First-principles data

Calculations on the (01-1) surface of Cs10CrO5(N3)5F in P1 (no spin) with r2SCAN+rVV10 yield a specific surface energy of 0.25 J/m².
Calculations on indium ruthenium molybdenum selenide (In₂RuMoSe₆) in P1̄ with r2SCAN+rVV10 yield a mass density of 6.28 g/cm3, an energy above the convex hull of competing phases of 198 meV atom⁻¹ and a cohesive energy (E_coh) of 3.87 eV per atom.